| Crystal | Symmetry | Theory | Result |
|---|---|---|---|
| Zr2IrGe | P21/m, #11 | r²SCAN | interband ε2 (0.5 eV) 55; interband ε2 (0.75 eV) 30; interband ε2 (1 eV) 29; interband ε2 (1.25 eV) 24; interband ε2 (1.5 eV) 23; interband ε2 (2 eV) 18 |
| CaIrGe3 | I4mm, #107 | r²SCAN | interband ε2 (3 eV) 15; interband ε2 (5 eV) 8.4 |